compound  symmetry  method  result
Ba3Au3In  C2/m  r²SCAN  mean Bader basin volume (Ba) 30.2 Å³; mean Bader basin volume (Au) 36.1 Å³; mean Bader basin volume (In) 28.3 Å³
K6Be4O(CO3)6  R-3  r²SCAN  mean Bader basin volume (K) 20.4 Å³; mean Bader basin volume (Be) 1.4 Å³; mean Bader basin volume (C) 3.4 Å³; mean Bader basin volume (O) 16.8 Å³
C₁₁H₁₉ClNNbOSi  #2  r2SCAN+rVV10  mean Bader basin volume (N) 16.6 Å³; mean Bader basin volume (H) 7.0 Å³; mean Bader basin volume (Nb) 12.0 Å³; mean Bader basin volume (Si) 4.0 Å³; mean Bader basin volume (C) 11.0 Å³; mean Bader basin volume (O) 17.9 Å³
Li₂PdP₂O₇  #74  r²SCAN  mean Bader basin volume (Li) 3.3 Å³; mean Bader basin volume (Pd) 17.3 Å³; mean Bader basin volume (P) 2.8 Å³; mean Bader basin volume (O) 16.7 Å³
BiMn(AsO₄)₂  #119  r2SCAN+U  mean Bader basin volume (Bi) 14.2 Å³; mean Bader basin volume (Mn) 9.5 Å³; mean Bader basin volume (As) 7.9 Å³; mean Bader basin volume (O) 14.1 Å³
Sc₂InAl₂  #65  r²SCAN  mean Bader basin volume (Sc) 12.9 Å³; mean Bader basin volume (In) 30.7 Å³; mean Bader basin volume (Al) 21.4 Å³
MgRuIrO₆  #163  r²SCAN  mean Bader basin volume (Mg) 4.3 Å³; mean Bader basin volume (Ru) 10.1 Å³; mean Bader basin volume (Ir) 11.2 Å³; mean Bader basin volume (O) 11.0 Å³
Ca2Sb2O6(O2)  P-1  r²SCAN  mean Bader basin volume (Ca) 12.8 Å³; mean Bader basin volume (Sb) 9.3 Å³; mean Bader basin volume (O) 15.7 Å³
HfZrCoRh  #216  r²SCAN  mean Bader basin volume (Hf) 14.1 Å³; mean Bader basin volume (Zr) 13.7 Å³; mean Bader basin volume (Co) 17.2 Å³; mean Bader basin volume (Rh) 23.0 Å³
HfNiPtIn  F-43m  r²SCAN  mean Bader basin volume (Hf) 13.1 Å³; mean Bader basin volume (Ni) 14.8 Å³; mean Bader basin volume (Pt) 22.3 Å³; mean Bader basin volume (In) 16.1 Å³
BaLaFe₂O₆  #225  r2SCAN+U  mean Bader basin volume (Ba) 19.4 Å³; mean Bader basin volume (La) 18.3 Å³; mean Bader basin volume (Fe) 6.9 Å³; mean Bader basin volume (O) 11.7 Å³
iridium diselenide  #62  r²SCAN  mean Bader basin volume (Ir) 17.6 Å³; mean Bader basin volume (Se) 21.0 Å³
FeWTe₂  #156  r2SCAN+rVV10  mean Bader basin volume (Fe) 12.0 Å³; mean Bader basin volume (W) 16.3 Å³; mean Bader basin volume (Te) 31.6 Å³
Ti₂TaMo  #71  r²SCAN  mean Bader basin volume (Ti) 12.1 Å³; mean Bader basin volume (Ta) 21.0 Å³; mean Bader basin volume (Mo) 21.8 Å³
BiNi2Se3  P-3m1  r²SCAN  mean Bader basin volume (Bi) 24.9 Å³; mean Bader basin volume (Ni) 11.9 Å³; mean Bader basin volume (Se) 23.9 Å³
Mg₆CuZn  #139  r²SCAN  mean Bader basin volume (Mg) 14.9 Å³; mean Bader basin volume (Cu) 32.3 Å³; mean Bader basin volume (Zn) 33.1 Å³
Na₂GaBSe₄  #82  r²SCAN  mean Bader basin volume (Na) 10.4 Å³; mean Bader basin volume (Ga) 14.7 Å³; mean Bader basin volume (B) 6.9 Å³; mean Bader basin volume (Se) 35.6 Å³
Nb₁₂O₂₉(SeO₄)  #5  r²SCAN  mean Bader basin volume (Nb) 9.3 Å³; mean Bader basin volume (Se) 7.8 Å³; mean Bader basin volume (O) 15.0 Å³
Sr₃BrCl₅  #12  r2SCAN+rVV10  mean Bader basin volume (Sr) 19.2 Å³; mean Bader basin volume (Br) 45.3 Å³; mean Bader basin volume (Cl) 38.9 Å³
Mg₈AgAl₂  #71  r²SCAN  mean Bader basin volume (Mg) 8.5 Å³; mean Bader basin volume (Ag) 53.5 Å³; mean Bader basin volume (Al) 53.4 Å³
CuNi₂S₃  #43  r²SCAN  mean Bader basin volume (Cu) 12.7 Å³; mean Bader basin volume (Ni) 12.0 Å³; mean Bader basin volume (S) 21.0 Å³
BaBiF₅  #15  r²SCAN  mean Bader basin volume (Ba) 23.4 Å³; mean Bader basin volume (Bi) 15.9 Å³; mean Bader basin volume (F) 14.3 Å³
Y2IrCu2  C2/m  r²SCAN  mean Bader basin volume (Y) 16.2 Å³; mean Bader basin volume (Ir) 26.4 Å³; mean Bader basin volume (Cu) 20.0 Å³
Mg₆RhBi₂  #189  r²SCAN  mean Bader basin volume (Mg) 7.9 Å³; mean Bader basin volume (Rh) 52.6 Å³; mean Bader basin volume (Bi) 52.6 Å³